| crystal | space group | case | method | mean outward displacement of first-shell atoms from the defect site [angstrom] | largest atomic shift in the host crystal [angstrom] |
|---|---|---|---|---|---|
| Ga4TeSe2S | P3m1, trigonal | neutral antisite Ga on the S sublattice, 32 atoms per supercell | PBE+D3(BJ) | 0.078 | 0.143 |
| Nb2CN | R-3m, rhombohedral | neutral antisite C on the N sublattice, 28 atoms per supercell | DFT (r2SCAN) | -0.045 | 0.047 |
| dilithium metasilicate | Cmc2_1, orthorhombic | neutral antisite Li on the Si sublattice, 48 atoms per supercell | DFT (r2SCAN) | 0.182 | 0.567 |
| zincblende boron monophosphide | F-43m, cubic | neutral B monovacancy, 54 atoms per supercell | DFT (PBE) | 0.016 | 0.016 |
| BaTaS3 | P6_3/mmc, hexagonal | neutral S monovacancy, 30 atoms per supercell | DFT (PBE) | 0.155 | 0.204 |
| Ge3Si3N8 | P-6, hexagonal | neutral antisite Si on the Ge sublattice, 28 atoms per supercell | DFT (PBEsol) | -0.079 | 0.086 |
| YTi2Ga4 | I4/mmm, tetragonal | neutral Ga monovacancy, 28 atoms per supercell | DFT (LDA) | -0.028 | 0.159 |
| TaWCo6 | P4/mmm, tetragonal | neutral antisite W on the Co sublattice (next to 8 Co and 4 W), 32-atom simulation cell, -3.6% equibiaxial strain parallel to (001) | DFT (PBEsol) | 0.055 | 0.084 |